Ru5W2VB2 (P4/mbm, tetragonal) by r2SCAN → closest Ru–B contact distance 2.13 Å, closest V–Ru contact distance 2.55 Å, closest W–B contact distance 2.59 Å
HgCdAsBr (Pmma) by r²SCAN+rVV10 → in-plane electron effective mass 0.16 m_e, DOS effective mass m_d* of the conduction band 0.19 m_e, 300 K effective density of conduction-band states N_C 2.1e+18 cm^-3, energy separation to the next conduction band 0.83 eV, effective mass of holes 0.51 m_e, effective hole mass in the layer plane 0.35 m_e
MgScSi (I4/mmm, tetragonal) by r2SCAN → worst-axis ρ_0λ 64.0 ×10⁻¹⁶ Ω m²
AlZnY (P-6m2, hexagonal) by r2SCAN → bulk modulus B_0 76 GPa